DFT results

compound  case  functional  remark  result
amorphous SiO₂ bearing 4.1 silicon-bound CH₃ groups per square nanometer  surface Si atom (bonded to 3 O, and to F of the adsorbate; 1.6 Å below the adsorbate-free surface's top heavy atom) beside reacted NF3 (split into CH3F2N (with CH3 from the slab, with no bond to the surface) and F (on Si)), coverage 0.69 × 10¹⁴ cm⁻²  HSE06 ΔSCF on r²SCAN+rVV10 geometries  its lab check passed, but had no case like this; one small patch, and a learned potential made the glass; other products may be lower  core-level Si 2p3/2 binding energy (from the vacuum level of the adsorbate-free surface, calibrated to one measured line) 108.59 eV; core-level Si 2p3/2 binding-energy shift (relative to the substrate's own line) 0.48 eV
(110) face of silicon whose topmost atoms each carry a single hydrogen atom  -  r²SCAN ΔSCF on r²SCAN+rVV10 geometries  -  core-level Si 2p3/2 binding energy (interior line, about 4 Å deep, from the vacuum level, calibrated to one measured line) 103.88 eV
pristine (010) facet of Pnma NiSi (smallest lattice constant b)  surface Si atom (bonded to 4 Ni and Si, and to C of the adsorbate; 0.1 Å above the adsorbate-free surface's top heavy atom; one of 2 alike) beside intact adsorbed thiophene, coverage 0.89 × 10¹⁴ cm⁻²  r²SCAN ΔSCF on r²SCAN+rVV10 geometries  its lab check passed, but had no case like this; the thin slab distorts; the surface is metastable, as it has a lower form  core-level Si 2p3/2 binding energy (from the Fermi level, calibrated to one measured line) 99.35 eV; core-level Si 2p3/2 binding-energy shift (relative to the substrate's own line) -0.21 eV; initial-state part of the Si 2p3/2 shift (relative to the substrate's own line) -0.31 eV; final-state (screening) part of the Si 2p3/2 shift (relative to the substrate's own line) 0.10 eV
a-Si₃N₄ surface at coverages of 4.3 nm⁻² for NH₂ and 4.3 nm⁻² for NH  surface Si atom (bonded to 3 N, and to O of the adsorbate; 2.4 Å below the adsorbate-free surface's top heavy atom) beside reacted W(CO)6 (inserted into a surface Si-N bond), coverage 0.86 × 10¹⁴ cm⁻²  HSE06 ΔSCF on r²SCAN+rVV10 geometries  its lab check passed, but had no case like this; one small patch, and a learned potential made the glass; the surface is metastable, as it has a lower form; other products may be lower  core-level Si 2p3/2 binding energy (from the vacuum level of the adsorbate-free surface, calibrated to one measured line) 105.42 eV; core-level Si 2p3/2 binding-energy shift (relative to the substrate's own line) 0.15 eV